Simulation summary

monoclinic La2MgGeO6 in P21/c, #14 was studied in HSE06, where its calculated minimum direct band gap equals 5.84 eV.
Within r2SCAN+rVV10, orthorhombic Sn2GeO6 in Pnnm, #58 is found to have a density of 6.77 g cm⁻³ and an atomization energy per atom of 5.02 eV per atom.
tetragonal TiV4W3 in P-4m2, #115 was studied in r2SCAN, where its net magnetization equals 0.33 μ_B/atom.
the orthorhombic Ti2GeSi3 (130) surface in C2221, #20 was studied in r2SCAN, where its surface energy σ equals 1.70 J/m².
Within r2SCAN, the (101) surface of SbO2 in C2 is found to have an ionization potential (IP) of 6.63 eV.
Within r2SCAN+rVV10, monoclinic Ba4As2Te in Cc, #9 is found to have a net magnetization of 0.00 μ_B/atom.
the rhombohedral Ni2FeRuO6 (01-12) surface in R3, #146 was studied in r2SCAN+U (remark: may be polar), where its surface energy σ equals 1.44 J/m².
cubic Fr4SnTe4 in P-43n, #218 was studied in r2SCAN+rVV10, where its elastic shear modulus equals 4 GPa and its E-modulus equals 10 GPa.